Computed values

## Al(CH₃)₃_ad on the NiAl(110) facet terminated by both Al and Ni and already bearing CH₃ at a surface density of 5.3 nm⁻², slab area 0.94 × 10⁻¹⁴ cm² per cell
r2SCAN+rVV10//rev-vdW-DF2 results
remark: the same calculation in rev-vdW-DF2 missed its lab check on clean surfaces
energy of adsorption (negative = exothermic): -1.13 eV
E_ads − E_ads(clean surface), positive if weaker: -0.05 eV

## tricarbonyl(1,3-cyclohexadiene)ruthenium adsorbed on α-cristobalite SiO2(101) with 2.4 OSiMe3 and 2.4 OH per nm², coverage 0.61 per nm², intact
HSE06-D3//r2SCAN+rVV10 results
remark: not checked against measurements; distant slab atoms move, so it may depend on the cell's size; one of several forms of this termination
adsorption energy, defined as E(adsorbate/surface) − E(surface) − E(free adsorbate): -0.60 eV

## adsorption system of MoO₂Cl₂ on hydroxylated HfO₂(001) (monoclinic phase), 7.6 bridging OH nm^-2, non-dissociative adsorption, θ = 0.95 nm⁻²
ωB97M-V//r2SCAN+rVV10 results
remark: not checked against measurements
adsorption energy, defined as E(adsorbate/surface) − E(surface) − E(free adsorbate): -2.11 eV

## SiMe3(OMe) adsorbed on fluorinated α-Al2O3(0001), with 15.3 bridging F per nm², non-dissociative adsorption, θ = 0.73 nm⁻²
HSE06-D3//r2SCAN+rVV10 results
remark: not checked against measurements
adsorption energy, defined as E(adsorbate/surface) − E(surface) − E(free adsorbate): -0.50 eV

## TiBr₄ adsorbed on single-layer MoS₂ without a substrate, non-dissociative adsorption, θ = 0.72 nm⁻²
HSE06-D3//r2SCAN+rVV10 results
remark: not checked against measurements
adsorption energy, defined as E(adsorbate/surface) − E(surface) − E(free adsorbate): -0.86 eV

## hexafluorobutadiene adsorbed on TiN(111), with a full layer of O in the places of the next N, and H on one O in three, coverage 1.08 per nm², intact
r2SCAN+rVV10 results
remark: not checked against measurements; an idealized termination; at best metastable, as a reacted form is lower in r2SCAN+rVV10
adsorption energy, defined as E(adsorbate/surface) − E(surface) − E(free adsorbate): -0.71 eV

## bis(hexafluoroacetylacetonato)palladium adsorbed on bare Cu(111), coverage 0.67 per nm², intact
rev-vdW-DF2 results
remark: the same calculation in r2SCAN+rVV10 missed its lab check
adsorption energy, defined as E(adsorbate/surface) − E(surface) − E(free adsorbate): -1.27 eV

## AlMe2Cl adsorbed on β-Si3N4(10-10) with 4.5 NH2 and 4.5 NH per nm², non-dissociative adsorption, θ = 0.76 nm⁻²
ωB97M-V//r2SCAN+rVV10 results
remark: not checked against measurements; counts from the monomer, though the vapour can be largely dimers
adsorption energy, defined as E(adsorbate/surface) − E(surface) − E(free adsorbate): -1.99 eV

## Al(NMe2)3 adsorbed on Si(100)-(2×1), with one OH and one H on each dimer, and every OH on the same side of the row, non-dissociative adsorption, θ = 0.85 nm⁻²
r2SCAN+rVV10 results
remark: not checked against measurements; counts from the monomer, though the vapour can be largely dimers; at best metastable, as a reacted form is lower in r2SCAN+rVV10
adsorption energy, defined as E(adsorbate/surface) − E(surface) − E(free adsorbate): -1.54 eV

## SiMe3(NMe2) adsorbed on bare β-Ga2O3(010), coverage 0.73 per nm², intact
rev-vdW-DF2//r2SCAN+rVV10 results
remark: not checked against measurements; the surface is metastable, as it has a lower form
adsorption energy, defined as E(adsorbate/surface) − E(surface) − E(free adsorbate): -1.76 eV

## TiCl₄ on bare germanium(111), (2×2) with adatoms and rest atoms, non-dissociative adsorption, θ = 0.60 nm⁻²
rev-vdW-DF2//r2SCAN+rVV10 results
remark: the same calculation in r2SCAN+rVV10 missed its lab check; at best metastable, as a reacted form is lower in r2SCAN+rVV10
adsorption energy, defined as E(adsorbate/surface) − E(surface) − E(free adsorbate): -0.66 eV

## AlCl₃(ads) on Rh(211)
RPBE//rev-vdW-DF2 results
remark: the same calculation in rev-vdW-DF2 missed its lab check; some starts fell apart, so it may be short-lived
energy of adsorption (negative = exothermic): -1.64 eV
formation energy (reference species: Al(s), HCl(g), H₂(g)): -4.53 eV

## C₂H₂ on Si-terminated TiSi(210) (b < c < a setting)
optB88-vdW//rev-vdW-DF2 results
remark: the same calculation in rev-vdW-DF2 missed its lab check
energy of adsorption (negative = exothermic): -2.46 eV
ΔE_f [CH₄(g)/H₂(g) reference]: 1.97 eV

## adsorbed CH₄ on Si-terminated NiSi₂(111)
r2SCAN+rVV10//rev-vdW-DF2 results
remark: the same calculation in rev-vdW-DF2 missed its lab check
energy of adsorption (negative = exothermic): -0.12 eV

## CH2NH adsorbed on Si-terminated C49-TiSi2(021) (axes a < c < b)
r2SCAN+rVV10//rev-vdW-DF2 results
remark: the same calculation in rev-vdW-DF2 missed its lab check; the surface itself rearranges
energy of adsorption (negative = exothermic): -2.12 eV
ΔE_form with CH₄, NH₃ and H₂ gases as the energy reference: 0.56 eV

## HCl on GaN(0001) with 75% of top Ga sites capped by NH₂ and 25% by NH₃, non-dissociative adsorption, θ = 0.95 nm⁻²
RPA+rSE@PBEsol//r2SCAN+rVV10 results
remark: not checked against measurements; the slab has an unscreened polarization field; at best metastable, as a reacted form is lower in r2SCAN+rVV10
adsorption energy, defined as E(adsorbate/surface) − E(surface) − E(free adsorbate): -0.13 eV

## SiMe3Cl adsorbed on bare α-MoO3(010), non-dissociative adsorption, θ = 0.77 nm⁻²
RPBE-D3//r2SCAN+rVV10 results
remark: not checked against measurements; at best metastable, as a reacted form is lower in r2SCAN+rVV10
adsorption energy, defined as E(adsorbate/surface) − E(surface) − E(free adsorbate): -0.32 eV

## tBuOH adsorbed on bare Mo(110), non-dissociative adsorption, θ = 0.89 nm⁻²
vdW-DF2 results
remark: the same calculation in r2SCAN+rVV10 missed its lab check
adsorption energy, defined as E(adsorbate/surface) − E(surface) − E(free adsorbate): -0.72 eV

## NO on the bare (010) surface of orthorhombic NiSi (Pnma, b the shortest lattice parameter), non-dissociative adsorption, θ = 0.89 nm⁻²
rev-vdW-DF2 results
remark: not checked against measurements; the thin slab distorts; the surface is metastable, as it has a lower form; at best metastable, as a reacted form is lower in r2SCAN+rVV10
adsorption energy, defined as E(adsorbate/surface) − E(surface) − E(free adsorbate): -2.58 eV

## OH adsorbed on W(110)-(2×1)-O with 0.5 ML O in threefold hollows, non-dissociative adsorption, θ = 0.88 nm⁻²
vdW-DF2 results
remark: not checked against measurements
adsorption energy, defined as E(adsorbate/surface) − E(surface) − E(free adsorbate): -3.75 eV

## atomic Br adsorbed on N-terminated ε-TaN(10-11)
RPBE//rev-vdW-DF2 results
remark: the same calculation in rev-vdW-DF2 missed its lab check
energy of adsorption (negative = exothermic): -3.75 eV
ΔE_f [HBr(g)/H₂(g) reference]: -2.16 eV

## Si₂H₆ adsorbed at the Si-terminated (011) face of MnP-structured RhSi, with axes b < a < c
optB88-vdW//rev-vdW-DF2 results
remark: the same calculation in rev-vdW-DF2 missed its lab check; some starts fell apart, so it may be short-lived
energy of adsorption (negative = exothermic): -0.75 eV
ΔE_f [SiH₄(g)/H₂(g) reference]: -0.61 eV